BiSnNiSb [Pm, #6], (1,1) superlattice / r2SCAN meta-GGA / ⟨d$_{NN}$⟩ for Sb 2.474 Å / ⟨d$_{NN}$⟩ for Bi 2.579 Å